Calculated properties

RPBE//rev-vdW-DF2 gives the (111) Rh2Si surface (space group Pnma, no. 62) (outer planes as cut: Rh/Rh/Rh/Rh at depths of 0.0/0.2/0.4/0.5 Å, axes: 5.5 × 3.9 × 7.4 Å) (remark: not checked against measurements) a surface energy (at mid-range chemical potentials) of 2.21 J/m².